DFT results

When a Zn atom (neighbours O at 1.89, 1.92, 2.05 and 2.08 Å; nearest metal In at 2.92 Å; 2.36 Å from the defect) at interstitial H (charge +1; as a hydroxyl; nearest metals Zn at 2.4 Å, In at 2.5 Å, In at 2.7 Å, In at 2.7 Å and Zn at 3.6 Å) in low-density amorphous InGaZnO4 (5.24 g/cm³) is calculated with r²SCAN (remark: such values missed their lab check; a learned potential made the glass), the quadrupole coupling C_Q of ⁶⁷Zn is 21.4 MHz and the field-gradient asymmetry η is 0.85.